DFT results

SrNi2Cu (R-3m, no. 166) by r2SCAN -> principal component of the electric field gradient at the strontium site -8.66 ×10²¹ V/m², asymmetry parameter η of the Sr EFG tensor 0.00, unsigned quadrupole coupling constant (QCC) of Sr 63.9 MHz, highest NQR transition frequency for Sr 10.6 MHz, principal component of the electric field gradient at the nickel site 1.25 ×10²¹ V/m², asymmetry parameter η of the Ni EFG tensor 0.00
C6H12CaMnO12 (C2/c, no. 15) by r²SCAN+U+rVV10 -> principal component of the electric field gradient at the calcium site -1.55 ×10²¹ V/m², asymmetry parameter η of the Ca EFG tensor 0.60, unsigned quadrupole coupling constant (QCC) of Ca 1.53 MHz, highest NQR transition frequency for Ca 0.316 MHz, principal component of the electric field gradient at the manganese site -2.91 ×10²¹ V/m², asymmetry parameter η of the Mn EFG tensor 0.84